First-principles data

We ran ωB97M(2)//PBE0-D3(BJ) on the gas-phase reaction Co(MeCp)(C4H6) → Co(C4H6) + MeCp (C4H6: butadiene) (remark: not checked against measurements; far from the other functionals; a ground state's spin is unsure) and found that its BDE at 298 K is 596.9 kJ mol⁻¹.

When the gas-phase reaction GaCl3(PH3) → GaCl3 + PH3 is calculated with ωB97M(2)//PBE0-D3(BJ) (remark: this method missed its lab check), the BDE at 298 K is 65.5 kJ mol⁻¹.

We ran PBE0-D3(BJ) on the gas-phase reaction AlH2(CF3) → AlH2 + CF3 (remark: not checked against measurements) and found that its BDE at 298 K is 307.9 kJ mol⁻¹ and its ΔS_rxn at 298 K and 1 bar is 142 J/(mol K).

When the gas-phase reaction InMe2(NEtMe) → InMe2 + NEtMe is calculated with ωB97M-V//PBE0-D3(BJ) (remark: not checked against measurements), the BDE at 298 K is 262.1 kJ mol⁻¹, the ΔGr at 298 K and 1 bar is 206 kJ mol⁻¹, the ΔGr at 500 K and 1 bar is 167 kJ mol⁻¹ and the ΔGr at 700 K and 1 bar is 128 kJ mol⁻¹.

When the gas-phase reaction CrF → Cr + F is calculated with PBE0-D3(BJ), the BDE at 298 K is 462.7 kJ mol⁻¹ and the ΔS_rxn at 298 K and 1 bar is 94 J/(mol K).

We ran ωB97M(2)//PBE0-D3(BJ) on the gas-phase reaction ZnMe(OtBu) → ZnMe + OtBu (remark: not checked against measurements) and found that its BDE at 298 K is 383.5 kJ mol⁻¹.

When the gas-phase reaction SiH2(py) → SiH2 + pyridine (py: pyridine) is calculated with PBE0-D3(BJ) (remark: not checked against measurements), the BDE at 298 K is 146.9 kJ mol⁻¹ and the ΔS_rxn at 298 K and 1 bar is 147 J/(mol K).

When the gas-phase reaction InMe2(OH) → InMe(OH) + Me is calculated with PBE0-D3(BJ) (remark: not checked against measurements), the BDE at 298 K is 248.8 kJ mol⁻¹ and the ΔS_rxn at 298 K and 1 bar is 151 J/(mol K).

When the gas-phase reaction Zr(NMe2)4(AsH3) → Zr(NMe2)4 + AsH3 is calculated with r2SCAN-D4//PBE0-D3(BJ) (remark: not checked against measurements; a ligand is only loosely held), the BDE at 298 K is 11.3 kJ mol⁻¹.

When the gas-phase reaction SnH3(OiPr) → SnH3 + OiPr is calculated with ωB97M-V//PBE0-D3(BJ) (remark: not checked against measurements), the BDE at 298 K is 323.9 kJ mol⁻¹, the ΔGr at 298 K and 1 bar is 276 kJ mol⁻¹, the ΔGr at 500 K and 1 bar is 242 kJ mol⁻¹ and the ΔGr at 700 K and 1 bar is 209 kJ mol⁻¹.

We ran PBE0-D3(BJ) on the gas-phase reaction Cu(OtBu) → Cu + OtBu (remark: not checked against measurements) and found that its BDE at 298 K is 236.6 kJ mol⁻¹ and its ΔS_rxn at 298 K and 1 bar is 125 J/(mol K).

When the gas-phase reaction BCl2(OEt) → BCl2 + OEt is calculated with ωB97M-V//PBE0-D3(BJ) (remark: not checked against measurements), the BDE at 298 K is 570.3 kJ mol⁻¹, the ΔGr at 298 K and 1 bar is 514 kJ mol⁻¹, the ΔGr at 500 K and 1 bar is 475 kJ mol⁻¹ and the ΔGr at 700 K and 1 bar is 436 kJ mol⁻¹.

We ran ωB97M(2)//PBE0-D3(BJ) on the gas-phase reaction GaF3(NCMe) → GaF3 + MeCN (NCMe: acetonitrile) (remark: this method missed its lab check) and found that its BDE at 298 K is 110.5 kJ mol⁻¹.

We ran ωB97M-V//PBE0-D3(BJ) on the gas-phase reaction SeH(nPr) → SeH + nPr and found that its BDE at 298 K is 258.0 kJ mol⁻¹, its ΔGr at 298 K and 1 bar is 211 kJ mol⁻¹, its ΔGr at 500 K and 1 bar is 179 kJ mol⁻¹ and its ΔGr at 700 K and 1 bar is 147 kJ mol⁻¹.

We ran ωB97M(2)//PBE0-D3(BJ) on the gas-phase reaction GeCl3(SH) → GeCl3 + SH (remark: not checked against measurements) and found that its BDE at 298 K is 312.4 kJ mol⁻¹.

We ran ωB97M-V//PBE0-D3(BJ) on the gas-phase reaction In(NMe2)2(OiPr) → In(NMe2)2 + OiPr (remark: not checked against measurements) and found that its BDE at 298 K is 309.0 kJ mol⁻¹, its ΔGr at 298 K and 1 bar is 255 kJ mol⁻¹, its ΔGr at 500 K and 1 bar is 214 kJ mol⁻¹ and its ΔGr at 700 K and 1 bar is 173 kJ mol⁻¹.

When the gas-phase reaction LaCl3 → LaCl2 + Cl is calculated with CCSD(T)//PBE0-D3(BJ) (remark: not checked against measurements), the BDE at 298 K is 507.9 kJ mol⁻¹.

We ran r2SCAN-D4//PBE0-D3(BJ) on the gas-phase reaction ZrCp2Me2 → ZrCpMe2 + Cp (remark: not checked against measurements) and found that its BDE at 298 K is 407.8 kJ mol⁻¹.

When the gas-phase reaction Ru(PhEt)(dmbd) → Ru(dmbd) + PhEt (PhEt: ethylbenzene, dmbd: 2,3-dimethylbutadiene) is calculated with CCSD(T)//PBE0-D3(BJ) (remark: not checked against measurements), the BDE at 298 K is 339.3 kJ mol⁻¹.

We ran CCSD(T)//PBE0-D3(BJ) on the gas-phase reaction V(iPr)Cl3 → VCl3 + iPr (remark: the program warned about an electronic state) and found that its BDE at 298 K is 197.7 kJ mol⁻¹.

When the gas-phase reaction Cd(NH2)2 → Cd(NH2) + NH2 is calculated with r2SCAN-D4//PBE0-D3(BJ) (remark: not checked against measurements), the BDE at 298 K is 267.4 kJ mol⁻¹.

When the gas-phase reaction Hf(NMe2) → Hf + NMe2 is calculated with ωB97M-V//PBE0-D3(BJ) (remark: not checked against measurements; spin-orbit coupling is treated only roughly), the BDE at 298 K is 335.8 kJ mol⁻¹, the ΔGr at 298 K and 1 bar is 297 kJ mol⁻¹, the ΔGr at 500 K and 1 bar is 270 kJ mol⁻¹ and the ΔGr at 700 K and 1 bar is 244 kJ mol⁻¹.

When the gas-phase reaction FeCpMe(CO)2 → FeCpMe(CO) + CO is calculated with ωB97M-V//PBE0-D3(BJ) (remark: this method missed its lab check; unsure, as CCSD(T) disagrees), the BDE at 298 K is 110.9 kJ mol⁻¹, the ΔGr at 298 K and 1 bar is 56 kJ mol⁻¹, the ΔGr at 500 K and 1 bar is 18 kJ mol⁻¹ and the ΔGr at 700 K and 1 bar is -19 kJ mol⁻¹.

We ran r2SCAN-D4//PBE0-D3(BJ) on the gas-phase reaction CrBr4 → CrBr3 + Br and found that its BDE at 298 K is 233.9 kJ mol⁻¹.